Simulation summary

## Si$_{0.5}$Ge$_{0.5}$(100)-(2×1) with the dangling bond of each dimer atom saturated by one Cl, reaction B2H6 → B2H5* + H*, surface cell area 1.22 nm², p = 10 Pa
transition-state theory on rev-vdW-DF2//r²SCAN+rVV10 results
remark: this method missed its lab check on sticking probabilities; a lower path may exist; one random arrangement of the alloy; the product can fall back, so it assumes a further step that takes 1 s; with estimated vibrations
log10 of the net rate per site in s⁻¹, ignoring competing reactions (150 °C): -19.6
log10 of the net rate per site in s⁻¹, ignoring competing reactions (250 °C): -18.2
log10 of the net rate per site in s⁻¹, ignoring competing reactions (350 °C): -17.2
log10 of the net rate per site in s⁻¹, ignoring competing reactions (450 °C): -16.5

## δ-Ni2Si(010) / 4 atomic planes of hcp Ru(0001) / δ-Ni2Si(010) junction, bottom layer first, near-coincidence cell with 2, 11 and 2 surface unit cells, strain no more than 2.3%, twist angles between neighbouring crystals' close-packed directions θ$_1$ = 1°, θ$_2$ = 1°
RPBE results
remark: the same calculation in r2SCAN missed its lab check; an idealized interface
work of adhesion (between the Ru and the upper Ni2Si): 3.51 J/m²

## polar orthorhombic (Pca21) HfO2 with Ca on 3.12% of the cation sites and compensating vacancies on 1.56% of the O sites, (001) film at +2% biaxial strain, one quasi-random Hf31CaO63 cell
r²SCAN+rVV10 results
remark: not checked against measurements
theoretical band gap (counting any defect levels): 3.99 eV

## (221)[1$\bar{1}$0] symmetrical tilt grain boundary in TiO$_2$ with the rutile structure
PBEsol results
remark: not checked against measurements; may depend on the cell's size
work of separation: 1.19 J/m²

## CF$_2$ on α-cristobalite SiO$_2$(101) with 2.4 trimethylsiloxy and 2.4 OH groups per nm², adsorbed without dissociation, 0.61/nm²
RPA@PBEsol//r²SCAN+rVV10 results
remark: not checked against measurements; one of several forms of this termination; at best metastable, as a reacted form is lower in r2SCAN+rVV10
adsorption energy (negative if bound): -0.22 eV

## clean As-terminated Si(001)-(2×1), neutral C atom on Si's site, 2.36 nm² simulation cell
RPBE//r²SCAN+rVV10 results
remark: r2SCAN+rVV10 missed its lab check
segregation energy from the ninth atomic layer to the second atomic layer (negative if favourable): 0.54 eV
segregation energy from the ninth atomic layer to the third atomic layer (between the dimer rows) (negative if favourable): 0.54 eV
segregation energy from the ninth atomic layer to the third atomic layer (under a dimer row) (negative if favourable): -0.83 eV
segregation energy from the ninth atomic layer to the fourth atomic layer (between the dimer rows) (negative if favourable): 0.34 eV
segregation energy from the ninth atomic layer to the fourth atomic layer (under a dimer row) (negative if favourable): -0.50 eV
segregation energy from the ninth atomic layer to the sixth atomic layer (negative if favourable): -0.03 eV

## Ti(C$_6$H$_6$)/γ-TiAl(110) (Al-terminated)
optB88-vdW//rev-vdW-DF2 results
remark: the same calculation in rev-vdW-DF2 missed its lab check
formation energy (against Ti(s), CH4(g) and H2(g)): 4.45 eV

## the gas-phase dissociative electron attachment e⁻ + AsCl2(OEt) → AsCl2⁻ + OEt
r²SCAN-D4//ωB97X-D3(BJ) results
remark: not checked against measurements; a ground state's spin is unsure; a structure keeps a stray imaginary mode
thermochemical threshold energy at 0 K: 1.36 eV

## amorphous In-Ga-Zn oxide (In:Ga:Zn = 1:1:2), Zn atom (bonded to 4 O; 3.03 Å from the defect) at an O vacancy holding two H (charge +2; as one H on metal and a hydroxyl; the missing O was bonded to 2 In and 2 Zn; nearest metals Zn at 1.8 Å, In at 2.1 Å, In at 2.4 Å, Zn at 3.0 Å and Ga at 3.4 Å)
HSE06 on r²SCAN geometries results
remark: such values missed their lab check; a learned potential made the glass
quadrupole coupling C_Q of ⁶⁷Zn: 31.7 MHz

## amorphous In2O3, In atom (bonded to 5 O; 3.59 Å from the defect) at an O vacancy holding two H (charge 0; as two H on metals; the missing O was bonded to 4 In; nearest metals In at 2.0 Å, In at 2.1 Å, In at 2.9 Å, In at 3.2 Å and In at 3.6 Å)
r2SCAN results
remark: not checked against measurements; a learned potential made the glass; the structure isn't a minimum in HSE06; with the core hole its sign may differ
initial-state In 1s binding-energy shift (relative to its element's mean in the defect-free film): -0.26 eV
initial-state In 1s binding-energy shift (relative to the same atom without the defect): -0.26 eV

## amorphous In-Ga-Zn oxide (In:Ga:Zn = 3:1:2), O atom (bonded to 2 In, 1 Ga and 1 Zn; 3.91 Å from the defect) at an O vacancy (charge +2; the missing O was bonded to 1 In and 3 Zn; nearest metals Zn at 2.2 Å, In at 2.3 Å, Zn at 2.5 Å, Zn at 2.5 Å and Zn at 3.4 Å)
LAK on r²SCAN geometries results
remark: such values missed their lab check; a learned potential made the glass
quadrupole coupling C_Q of ¹⁷O: 2.50 MHz

## NH$_2$/NH-terminated amorphous Si$_3$N$_4$ (4.3 NH$_2$/nm², 4.3 NH/nm²), reaction NMe3 → C3H9N* (in which the surface's N-Si bond parts; NMe3 = trimethylamine), surface cell area 1.16 nm², p = 10 Pa
transition-state theory on rev-vdW-DF2//r²SCAN+rVV10 results
remark: this method missed its lab check on sticking probabilities; its edge-sharing tetrahedra may be unusually reactive; one patch of a glass that a learned potential made; the slab has a lower form
Arrhenius activation energy of the reaction from the adsorbed state (250 °C): 1.29 eV
log10 of the rate constant of the reaction from the adsorbed state in s⁻¹ (250 °C): -1.2
log10 of the forward rate per site in s⁻¹, ignoring the reverse reaction (250 °C): -8.6

## clean C54-TiSi$_2$(001), reaction Ru(dmpd)2 → Ru(dmpd)* + dmpd* (with further changes of bonds; Ru(dmpd)2 = bis(2,4-dimethylpentadienyl)ruthenium), 1.57 nm² periodic slab model
rev-vdW-DF2//r²SCAN+rVV10 results
remark: not checked against measurements; other bonds change too; the slab has a lower form
reaction energy (from the separated reactants to the adsorbed products, with the surface annealed): -3.29 eV

## solid Ni(C10H20N3S2)2 (C10H20N3S2 has SMILES CCN(CC)C(=S)N=C([S-])N(CC)CC), molecular crystal, space group P$\bar{1}$, Z = 2 in the primitive cell
r²SCAN+rVV10//rev-vdW-DF2 results
remark: the same calculation in rev-vdW-DF2 missed its lab check on differences between like compounds; melting and decomposition are ignored; a very soft mode may overstate the entropy and pressure
log10 of the vapor pressure in Pa (25 °C): -17.4
log10 of the vapor pressure in Pa (275 °C): 0.2
log10 of the vapor pressure in Pa (325 °C): 1.9
log10 of the vapor pressure in Pa (375 °C): 3.4
sublimation temperature at a vapor pressure of 1 Torr: 605 K

## the gas-phase dissociative electron attachment e⁻ + In(O2CH)3 → In(O2CH)2⁻ + O2CH
ωB97M-V//ωB97X-D3(BJ) results
remark: not checked against measurements
thermochemical threshold energy at 0 K: 1.36 eV

## substitutional fluorine impurity (F_O) in amorphous In-Ga-Zn-O of composition In:Ga:Zn = 1:1:4, charge -1, as a fluoride ion, with two electrons trapped near it, with F bonded to Ga at 1.89 Å, Zn at 2.23 Å, Zn at 2.39 Å
r2SCAN results
remark: a learned potential made the glass; the ion has left its site, so it's more like an interstitial near a neutral vacancy
highest harmonic wavenumber of the defect's atoms, with the host held: 417 cm-1
Bader charge of that F: -0.81 e

## clean TiN(100) surface, reaction MoOF4 → MoOF3* + F*, 1.16 nm² periodic slab model
RPBE//r²SCAN+rVV10 results
remark: r2SCAN+rVV10 missed its lab check on barriers
activation barrier (from the adsorbed state): 1.05 eV
transition-state energy (relative to the separated reactants): -1.77 eV

## F on O's site in amorphous Ga-Zn oxide (Ga:Zn = 2:1), at an O site originally bonded to Ga at 1.84 Å, Ga at 1.86 Å, Ga at 1.89 Å, Fermi level at the conduction band minimum, against ½F2 and ½O2
HSE06 (relaxed in HSE06) results
remark: a learned potential made the glass; not checked against measurements; one site in one model; includes a lasting rearrangement of the glass
formation energy (charge -1): 1.42 eV

## reaction AsHCl$_2$(g) + e⁻ → AsHCl(g) + Cl⁻(g)
B2GP-PLYP-D3(BJ)//ωB97X-D3(BJ) results
remark: not checked against measurements
thermochemical threshold energy at 0 K: -0.41 eV

## a-In–Ga–Zn–O with cation ratio In:Ga:Zn = 2:2:1, O atom (bonded to 3 Ga at 1.87 to 1.90 Å), defect-free, melt-quenched sample 2
LAK on r²SCAN geometries results
remark: such values missed their lab check; a learned potential made the glass
quadrupole coupling C_Q of ¹⁷O: 5.40 MHz

## 4H-SiC (P63mc), Ta on C's site, 4H polytype, quasi-cubic (k) C site, charge +1, Ta relaxed off the site, no free-carrier scattering, 1e20 defects/cm³, averaged over directions
PBEsol (partly with r²SCAN force constants) + T-matrix and Boltzmann transport results
remark: the same calculation in r2SCAN missed its lab check on dopants that give free carriers; the defect's scattering is probably a little low; from a small supercell, whose images affect the defect strongly
lattice thermal conductivity at 300 K (free paths limited by boundaries to 20 nm): 20.3 W/(m K)
lattice thermal conductivity at 300 K (free paths limited by boundaries to 100 nm): 35.9 W/(m K)
lattice thermal conductivity at 300 K (free paths limited by boundaries to 1000 nm): 50.6 W/(m K)

## MoOCl$_4$ + H$_2$O$_2$ → MoO(OOH)Cl$_3$ + HCl (gas-phase protonolysis)
ωB97M-V//ωB97X-D3(BJ) results
remark: this method missed its lab check on transition metals' reaction enthalpies
reaction enthalpy at 298 K: -19.7 kJ/mol
Gibbs energy of reaction at 100 °C and 1 bar: -11.5 kJ/mol
Gibbs energy of reaction at 200 °C and 1 bar: -9.6 kJ/mol
Gibbs energy of reaction at 300 °C and 1 bar: -7.7 kJ/mol
Gibbs energy of reaction at 400 °C and 1 bar: -6.0 kJ/mol

## parallel bilayer of HfS2 on H-MoTe2 in AbA CaB stacking, stacking order: bottom → top, anions: uppercase, in-plane lattices: strained to match
r²SCAN+rVV10 results
remark: not checked against measurements; rough, as the gap is nearly or fully closed
energy relative to AbA BcA stacking: 26.78 meV per unit cell
interlayer spacing between the facing atomic planes: 3.426 Å
electrostatic potential step (vacuum above minus below): -88.9 mV
interlayer shear mode of rigid layers: 9.0 cm-1
interlayer breathing mode of rigid layers: 25.8 cm-1
electron transfer from the lower layer to the upper: 3.17 ×10¹² cm⁻²

## Cu$_2$O(100) model of the Cu native oxide, with 5.6 bridging OH sites per nm², bis(ethylcyclopentadienyl)ruthenium adsorbed on a full inhibitor layer of butanethiol (bound by BuSH + OH* → C4H9S* + H2O; 5.6 per nm²), 1.43 nm² periodic slab model
optB88-vdW//r²SCAN+rVV10 results
remark: not checked against measurements; crowded by its periodic images
molecular adsorption energy (negative if bound): -0.73 eV

## monoclinic hafnium oxide (#14), substitutional carbon on the oxygen site (CO), O site with Hf coordination number 3 and average bond distance 2.08 Å, supercell moment 1 μB for charge +5, 0 μB for charge +4
HISS results
remark: it has rearranged away from the named sites; one charge is never the lowest (negative U); this method missed its lab check
transition level above valence band (+5/+4): 1.95 eV
transition level below conduction band (+5/+4): 4.63 eV

## InF$_3$(01$\bar{1}$2) surface, ligand transfer F* + Hacac → acac* + HF, which hands acac to a top In atom (originally bonded to 6 F), in-plane supercell area: 1.17 nm2
HSE06-D3(BJ)//r²SCAN+rVV10 results
remark: r2SCAN+rVV10 missed its lab check on barriers; the barrier may be largely the molecule's release from another site; the product has a lower form
overall barrier (largest rise from any state to a later one, desorption included): 1.37 eV

## polar o-ZrO$_2$ with 12.5% of the cations replaced by Ti, fully relaxed, one Zr$_{28}$Ti$_4$O$_{64}$ special quasirandom structure (SQS), single-domain, x_1 along the long axis and x_3 along P, with P referenced to fluorite
PBEsol results
remark: not checked against measurements
elastic constant C44: 74 GPa
elastic constant C55: 68 GPa
elastic constant C66: 110 GPa

## interstitial H in amorphous Ga2O3, charge +1, as a hydroxyl whose O is bonded to Ga at 1.86 Å, Ga at 1.95 Å, with the next O 1.62 Å from H
r2SCAN results
remark: a learned potential made the glass; this method's wavenumbers just missed their lab check
harmonic O-H stretch wavenumber: 2877 cm-1
O-H bond length: 1.009 Å
Bader charge of H: 0.63 e

## aqueous equilibrium [MoO3(OH)]⁻ + C3H4O4 ⇌ [MoO2(C3H2O4)(OH)(H2O)]⁻, ligand, in any protonation state: malonate
r²SCAN-D4/SMD//B3LYP-D4 with 12 explicit outer waters results
remark: not checked against measurements, and ωB97M-V/SMD's mean absolute error on binding constants is 1.8 log units
log10 of the equilibrium constant at 25 °C: -0.2

## reaction Al(N(CH3)2)(hfac)* → Al(N(CH3)2)* + hfac* on Al-terminated θ-CuAl2(001), hfac: hexafluoroacetylacetonate
rev-vdW-DF2 results
remark: this method missed its lab check; the barrier may be too low, as DFT didn't follow the whole path; the barrier may be far too high, as the path may not begin at the reactant's lowest pose
activation barrier from the adsorbed reactant: 1.02 eV

## HfCl$_4$ adsorbed on the clean MgO(100) surface, adsorbed without dissociation, 0.71/nm²
RPA@PBEsol//r²SCAN+rVV10 results
remark: not checked against measurements; a bond of the surface opens
adsorption energy (negative if bound): -2.13 eV

## amorphous In-Ga mixed oxide with a molar In-to-Ga ratio of 2:1, O atom (neighbours Ga at 1.89 Å (which has 4 O), Ga at 1.94 Å (4 O), In at 2.39 Å (6 O); 3.24 Å from the defect) at an O vacancy (charge 0; the missing O was bonded to 1 In and 2 Ga; nearest metals In at 1.7 Å, Ga at 1.8 Å, Ga at 2.5 Å, Ga at 3.3 Å and In at 3.4 Å)
r²SCAN ΔSCF results
remark: not checked against measurements; a learned potential made the glass; includes a lasting rearrangement of the glass
core-level O 1s binding-energy shift (relative to its element's mean in the defect-free film): 0.52 eV